Calculated properties

compound; space group; case; theory; remark; magnetic moment [μB per atom]
lead iron tantalate; Pmm2, no. 25; +2% [001] uniaxial strain; HSE12s; not the ground state; 0.50
SnNi9Fe2; P4/mmm, no. 123; -; PBEsol+SOC; -; 0.83
NiGeO3; R32; R32 order with 88% unlike pairs; N12; not the ground state; 0.40
AgRhFe; P4/nmm, no. 129; -; DFT-r2SCAN; not the ground state; 1.14
Mn2Co3Al; Cmmm; -; DFT-r2SCAN; -; 1.35
RuTiBa2O6; I4/mmm, no. 139; -; DFT-PBEsol; -; 0.20
MnPdSeS3; Cm; +0.8% uniaxial strain along [010]; r2SCAN+rVV10; -; 0.49
Fr2Ni2Br3Cl3; R-3m; -; DFT-PBEsol; -; 0.07